First-principles data

According to PET-OMAD-S (machine-learned potential), Y3Ag2 (space group Cmmm) has a VRH shear modulus G of 21.18 GPa, a VRH-averaged elastic modulus E of 56.70 GPa, a Poisson's ratio (Hill) of 0.339, a longitudinal wave speed c<sub>L</sub> in a polycrystal of 3.710 km/s, a shear sound speed (polycrystalline) of 1.833 km/s and a Debye temperature derived from elastic moduli of 208.4 K. According to r2SCAN meta-GGA, CuAuZnPbSe<sub>4</sub> (space group I-4) (on the lattice of CuAuZnGeSe4) has a calculated band gap of 0.00 eV. According to GGA-PBEsol, iron rhodium cobalt silicide (FeRhCoSi) (space group F-43m) (+1% uniaxial strain along [001]) has a density of states within about 0.2 eV of the Fermi energy of 1.359 states/eV per atom, a ⟨v<sub>F</sub>⟩ of 2.038 10⁵ m/s, a spin polarization near E<sub>F</sub> of -69.87 %, a maximum spin magnetic moment on a single atom of 2.831 Bohr magnetons, a ΔE vs. the undeformed cell of -0.746 meV/atom and a stress along the uniaxial loading direction (positive for tension) of -1.507 GPa. According to DFT-LDA, ordered Hf<sub>0.25</sub>Zr<sub>0.75</sub>S<sub>0.25</sub>Se<sub>1.75</sub> (space group P3m1) has a calculated minimum direct band gap of 0.814 eV. At the LAK level, the Ti-Ni-Cu-In compound TiNiCuIn (space group F-43m) shows a formation enthalpy of -0.20 eV per atom. According to r2SCAN meta-GGA, Ga<sub>2</sub>SiS (space group I-42d) (-1% uniaxial strain along [100]) has a volume per atom of 21.4 Å³ per atom. According to optPBE-vdW, PdGeTe<sub>4</sub> (space group P2/m) has a lowest zone-centre optic mode frequency (negative when imaginary) of 58.42 cm^-1. At the MACE-MPA-0 (machine-learned potential) level, ordered Hf<sub>0.5</sub>Ti<sub>1.5</sub>CAs (space group P3m1) shows a formation enthalpy of -0.91 eV per atom.